Computed values

crystal, space group, method, result
NaBaOI, P4/nmm, rev-vdW-DF2, net magnetic moment μ 0.00 μB/atom
IrTeI, P21/m, optB88-vdW, density 8.70 g/cm³